Computed values

Calculations on the reaction CH3C(O)2CHC(CH3)O* → CH3C(CH)O* + CH3C(O)O* on Ir(211) with rev-vdW-DF2 yield a C–C distance at the transition state (breaking bond) of 2.03 Å, a ν_imag of the transition state (magnitude, slab frozen) of 431 cm⁻¹, a net Bader charge of the adsorbate at the transition state of -0.98 e and a ZPE(TS) − ZPE(reactant state) of -0.03 eV. With PBEsol ΔSCF on r2SCAN+rVV10 geometries, we obtain for a Cl atom (in Cl4Si2; bonded to Si; one of 4 alike) of the adsorbed product of the step O-Si(SiCl3)Cl2* + H → O-Si(SiCl3)Cl* + HCl (earlier: Si2Cl6 binds at O-H and loses Cl as HCl; SiCl3 = trichlorosilyl) on (101) surface of α-cristobalite SiO₂ with a single-silanol density of 4.9 nm⁻² (coverage 0.61 per nm²) (remark: not checked against measurements; the product may have lower forms) a chemical shift ΔEb of the chlorine 2p3/2 binding energy relative to chlorine bonded to silicon in Si₂Cl₆ vapour of -0.70 eV. With RPBE//rev-vdW-DF2, we obtain for Rh(111): cyclo[CCHCH₂CHCHCHCH₂CH]* → cyclo[CCCH₂CHCHCHCH₂CH]* + H* (remark: not checked against measurements) a reaction energy at infinite separation of the adsorbed species of -0.08 eV. With DFT-r2SCAN, we obtain for Se_O in m-zirconia (in its lowest form at each charge) (remark: not checked against measurements) a relaxation volume ΔV_rel of the +2 charge state, Fermi energy at the valence band edge of 13.1 Å^3, a relaxation volume in charge state +2 with the Fermi level at the conduction band minimum of 13.3 Å^3, a strain derivative of the defect formation energy, dE_f/dε, for biaxial tension in the (001) plane, q = +2, EF at the VBM of -177 meV/% and a strain derivative of the defect formation energy under uniaxial tension along [100], charge state +2, Fermi level at the VBM of -88 meV/%. Calculations on CrO₂(OH)⁺ → CrO(OH)⁺ + O (gas phase) with ωB97M-V//ωB97X-D3(BJ) (remark: not checked against measurements; unsure, as CCSD(T) disagrees; the double hybrid and the other functionals disagree) yield a ΔE of dissociation at 0 K of 2.68 eV. With transition-state theory on HSE06//r2SCAN+rVV10 with r2SCAN+rVV10's prefactor, we obtain for a single Co adatom on bare AlN(10-10) (remark: the same calculation in r2SCAN+rVV10 missed its lab check on barriers; functionals disagree on its spin) a single-path hopping rate in the second most favourable direction at 25 °C of 2.3e-10 s⁻¹, a single-path hopping rate in the second most favourable direction at 100 °C of 7.2e-06 s⁻¹, a single-path hopping rate in the second most favourable direction at 250 °C of 0.95 s⁻¹ and a single-path hopping rate in the second most favourable direction at 400 °C of 660 s⁻¹. Calculations on an N vacancy near the interface of Al2O3 on Al0.25Ga0.75N(0001) (6.1 Å into the Al0.25Ga0.75N from interface 2, the N face, (000-1), of Al0.25Ga0.75N against Al2O3, at a site bonded to 1 Al + 3 Ga) with DFT-HSE06 (remark: one site in one model; a metastable level; this method missed its lab check) yield an optical (vertical) defect level for charge +2 → +1, referenced to the valence band edge of Al₀.₂₅Ga₀.₇₅N of 1.55 eV, a reorganization energy in the final charge state, q = +2 → +1 of 1.01 eV, an optical (vertical) defect level for charge +1 → +2, referenced to the valence band edge of Al₀.₂₅Ga₀.₇₅N of -0.35 eV, a reorganization energy in the final charge state, q = +1 → +2 of 0.89 eV and a mass-weighted structural difference between the equilibrium geometries in charge states +2 and +1 of 3.6 amu^½ Å. With PBEsol on HSE06 geometries, we obtain for Ag_Zn in zincite (zinc oxide) (charge 0, spin 1/2, about C3v symmetry, nucleus: O with 3 Zn at 2.00 Å and 1 Ag at 2.08 Å, 2.08 Å from the atom with the most spin) a Fermi contact hyperfine coupling a_iso of ¹⁷O of -31.9 MHz, a ¹⁷O anisotropic HFCC A_aniso (A∥ = A_iso + 2A_aniso) of -34.2 MHz, an eQV_zz/h at the ¹⁷O nucleus of -3.33 MHz and a Voronoi spin population of the atom of 0.223 electrons.